{"compound": "diffusion of tungsten along a Σ7 (321)[-111] symmetrical tilt grain boundary in face-centered cubic iridium", "method": "DFT (PBEsol)", "remark": "the same calculation in r2SCAN missed its lab check", "E(substitutional W) − E(most stable W state there) [eV]": 0.00, "relative energy of the substitutional W–vacancy pair on Ir sites, referenced to the most stable W state there [eV]": 1.45}